Calculated properties

Cd4ZnTe5 (I-4), (100) surface, 10.1 Å film
functional: r²SCAN+D4
electron affinity (EA): 3.94 eV

Hf2MoFe3 (R-3m)
functional: GGA-PBEsol
remark: not the ground state
density of states within about 0.4 eV of the Fermi energy: 1.064 states/eV per atom
spin polarisation in the vicinity of the Fermi level: -16.72 %
largest on-site spin moment: 0.674 μ_B

LaRhGa (11-20) surface (P63/mmc), 4.4 Å film
functional: r²SCAN+SOC
remark: doubtful: it includes the strain energy of another functional's geometry
specific surface energy: 1.05 J/m²

enargite-type Cu3SbS4, Cu-site Te (site 1 of 2), 1 in 12
functional: GGA-PBEsol
density of states within about 0.4 eV of the Fermi energy: 0.423 states/eV per atom